DFT results

optB88-vdW gives Cs2SnBr2Cl4 in I4/mmm (remark: doubtful: the cell and its end members may not have kept one structure) a formation energy referenced to the Fm-3m phases of Cs2SnCl6 and Cs2SnBr6 of 4.748 meV/atom.
DFT-LDA predicts that Br4Cl2Cs2Sn in I4/mmm (remark: doubtful: it includes the strain energy of another functional's geometry) has a formation energy referenced to the Fm-3m phases of Cs2SnCl6 and Cs2SnBr6 of 4.463 meV/atom.